Compound & Symmetry & Method & Result \\
\hline
Ba$_5$Bi$_2$OSe & P4/mmm & HSE06 & computed E$_{gap}$ 1.07 eV \\
C4H6N4O3S2 & P-1 & rVV10 & electron effective mass m* 2.68 m_e \\
Pd$_3$Al & Cmmm & PET-OMat-S (machine-learned potential) & ΔH$_f$ -0.57 eV atom⁻¹ \\
Zr$_4$Ni$_4$Si$_3$Ge & Pm & HSE06 & ΔH$_f$ -0.95 eV atom⁻¹ \\